Calculated properties

According to GLLB-SC, BaSr2Ti3O9 (#123) ((001) biaxial strain, ε = -0.8%) has a computed electronic band gap of 3.85 eV.

According to DFT-PBEsol, CdBe4S5 (#160) has a computed electronic band gap of 1.85 eV.

At the DFT (r2SCAN) level, GeSc2Se2Te2 (#119) ((001) biaxial strain, ε = -3.6%) shows a computed electronic band gap of 0.30 eV.

Measurements on Si0.5Ge0.5 (alloy, amorphous) find an optical gap of 1.45 eV (film, hydrogenated a-Si,Ge:H, about 50 at.% Ge, glow discharge, Tauc plot). At the hybrid DFT (HSE06) level, SiGe (#156) ((0001) biaxial strain, ε = +2%) shows a computed electronic band gap of 0.78 eV.